Calculated properties

Q: What does LDA give for AuSbAsCl (space group P3m1) (at 6 GPa)?
A: The density of states within about 0.4 eV of the Fermi level is 0.407 states/eV per atom.

Task: estimate the revPBE result for LiMg₁₄Ga (space group Amm2).
Answer: density of states within about 0.4 eV of the Fermi level 0.372 states/eV per atom

Q: What does PBE give for InAl₅N₅P (space group P3m1)?
A: The density of states within about 0.4 eV of the Fermi level is 0.102 states/eV per atom.

Q: What does SCAN give for Zr2S3Te (space group Pmn21) (-3% biaxial strain in the (010) plane) (remark: doubtful)?
A: The density of states within about 0.4 eV of the Fermi level is 0.335 states/eV per atom.

Task: estimate the PBE result for Ti₂IrNiSi₂ (space group P2₁/m) (-1.5% [001] uniaxial strain) (remark: doubtful: the average over energy may be far from the value at the Fermi level itself, and can even change the other way).
Answer: density of states within about 0.4 eV of the Fermi level 0.679 states/eV per atom

Q: What does revPBE give for FeNi₂O₄ (space group Fd3̄m) ((001) in-plane biaxial strain of -2.25%, no out-of-plane cell relaxation) (remark: doubtful)?
A: The density of states within about 0.4 eV of the Fermi level is 0.706 states/eV per atom.

Task: estimate the r2SCAN+D3(BJ)-ATM result for SnReS₃Se (space group P3m1).
Answer: density of states within about 0.4 eV of the Fermi level 0.375 states/eV per atom

Q: What does rev-vdW-DF2 give for Ta₅VN₆ (space group P6̄) (+1% [11̄00] uniaxial strain)?
A: The density of states within about 0.4 eV of the Fermi level is 0.176 states/eV per atom.